compound; space group; method; result
LiAlC; R-3m; r2SCAN; "mass density 2.47 g/cc; formation energy with respect to competing phases 6 meV per atom; atomisation energy per atom 4.49 eV/atom"
ZrRh; Cmcm; r2SCAN; "mass density 8.92 g/cc; formation energy with respect to competing phases -80 meV per atom; atomisation energy per atom 6.44 eV/atom; Fermi-level density of states 0.39 per eV per atom"
TlLaMo2O8; I-4; r2SCAN; "mass density 5.97 g/cc; formation energy with respect to competing phases 22 meV per atom; atomisation energy per atom 5.76 eV/atom"
Ruddlesden–Popper Sr3Ti2O7; I4/mmm; r2SCAN+rVV10; "mass density 5.09 g/cc; formation energy with respect to competing phases -2 meV per atom; atomisation energy per atom 6.43 eV/atom"
double perovskite Sr2CrWO6; -; r2SCAN; "mass density 7.02 g/cc; atomisation energy per atom 6.03 eV/atom; Fermi-level density of states 0.16 per eV per atom"
Rb2HfBr6; P-3m1; r2SCAN+rVV10; "mass density 4.70 g/cc; formation energy with respect to competing phases 17 meV per atom; atomisation energy per atom 3.76 eV/atom"
CaNiSi2; Cmcm; r2SCAN+rVV10; "mass density 3.89 g/cc; formation energy with respect to competing phases -11 meV per atom; atomisation energy per atom 4.81 eV/atom; Fermi-level density of states 0.39 per eV per atom"
alpha-terbium metaborate; -; r2SCAN+rVV10; "mass density 5.02 g/cc; formation energy with respect to competing phases 25 meV per atom"
CaLaTc4Si4; Cmmm; r2SCAN; "mass density 6.34 g/cc; formation energy with respect to competing phases 25 meV per atom; atomisation energy per atom 5.53 eV/atom; Fermi-level density of states 0.71 per eV per atom"
SrAcAlO4; I4mm; r2SCAN; "mass density 7.24 g/cc; formation energy with respect to competing phases 8 meV per atom; atomisation energy per atom 6.31 eV/atom"
CsKCu2O2; Amm2; r2SCAN+rVV10; "mass density 3.92 g/cc; atomisation energy per atom 3.66 eV/atom"
BaNi2P2; I4/mmm; r2SCAN+rVV10; "mass density 5.81 g/cc; formation energy with respect to competing phases -4 meV per atom; atomisation energy per atom 4.72 eV/atom; Fermi-level density of states 0.66 per eV per atom"
ordered In0.5Al0.5PSe4; P222; optB86b-vdW; mass density 3.94 g/cc
NaLi3SiO4; I4/m; r2SCAN; "mass density 2.52 g/cc; formation energy with respect to competing phases 12 meV per atom; atomisation energy per atom 4.93 eV/atom"
YAgCd; P-62m; PBEsol; "mass density 7.72 g/cc; Fermi-level density of states 0.73 per eV per atom"
Pb7O4(BO3)Br3; C2/c; r2SCAN; "mass density 7.67 g/cc; formation energy with respect to competing phases 1 meV per atom; atomisation energy per atom 4.23 eV/atom"